With DFT-LDA, we obtain for CSe2 in Pa-3 (at 1 GPa) a hole effective mass (harmonic mean over directions) of 0.737 mₑ.